Calculated properties

crystal; system; method; result
second transition state in the aqueous cleavage of the Si-C bond of SiH-CH2 at a corner of the cage Si4(CH2)6, whose other corners bear H (a cluster model of SiC) by F⁻; "3 further explicit waters, etchant at 1 mol/L, associative path; at this point: Si-C breaks and 2 H transfers"; ωB97M-V/SMD//B3LYP-D4; "Wiberg bond index of the Si–C bond to the leaving group 0.12; IAO partial charge of the central Si 1.42 e; net atomic charge of the leaving C from IAO population analysis -1.20 e"
the second transition state in the aqueous cleavage of the Si-C bond of Si(OH)2F-CH2SiH3 (a cluster model of SiC or SiCO) by water (helped by ethylenediamine); "3 further explicit waters, etchant at 1 mol/L, associative path; at this point: Si-C breaks and 2 H transfers"; ωB97M-V/SMD//B3LYP-D4; "Wiberg bond index of the Si–C bond to the leaving group 0.17; IAO partial charge of the central Si 1.89 e; net atomic charge of the leaving C from IAO population analysis -1.24 e"
first transition state in the aqueous cleavage of the Si-C bond of Si(OH)2F-CH3 (a cluster model of a low-k organosilicate) by F⁻ with NH4⁺; "3 further explicit waters, etchant at 1 mol/L, its parts already together, associative path; at this point: Si-F forms"; ωB97M-V/SMD//B3LYP-D4; "Wiberg bond index of the Si–C bond to the leaving group 0.78; IAO partial charge of the central Si 1.87 e; net atomic charge of the leaving C from IAO population analysis -0.94 e; Wiberg bond index of the forming Si–F bond 0.18"
second transition state in the aqueous cleavage of the Si-C bond of SiF3-C(SiH3)3 (a cluster model of SiC or SiCO) by HF; "3 further explicit waters, etchant at 1 mol/L, associative path; at this point: Si-C breaks and H transfer"; ωB97M-V/SMD//B3LYP-D4; "Wiberg bond index of the Si–C bond to the leaving group 0.12; IAO partial charge of the central Si 2.15 e; net atomic charge of the leaving C from IAO population analysis -1.53 e"
intermediate of HF2⁻-mediated Si-C bond cleavage in Si(OH)3-CH3, a cluster model of low-k organosilicate glass, in aqueous solution; "4 further explicit waters, etchant at 1 mol/L, associative path; at this point: adduct"; ωB97M-V/SMD//B3LYP-D4; "Wiberg bond index of the Si–C bond to the leaving group 0.76; IAO partial charge of the central Si 1.82 e; net atomic charge of the leaving C from IAO population analysis -0.93 e; Wiberg bond order of the new Si–F bond 0.45"